Calculated properties

1. low-density a-InGaZnO4 (ρ = 5.53 g/cm³), O atom (neighbours Ga at 1.83 Å (which has 4 O), Zn at 1.91 Å (4 O), Zn at 1.97 Å (4 O); 2.53 Å from the defect) at an O vacancy (charge 0; the missing O was bonded to 2 In and 2 Zn; nearest metals In at 1.6 Å, In at 1.9 Å, Zn at 2.4 Å, Zn at 3.1 Å and Ga at 3.6 Å): LAK ΔSCF on r2SCAN geometries (remark: not checked against measurements; a learned potential made the glass) core-level O 1s binding-energy shift (relative to its element's mean in the defect-free film) -0.03 eV